crystal; space group; method; mean Bader basin volume (Yb) [Å³]; mean Bader basin volume (Pd) [Å³]; mean Bader basin volume (F) [Å³]
F6PdYb; R-3; r2SCAN; 12.5; 12.0; 15.5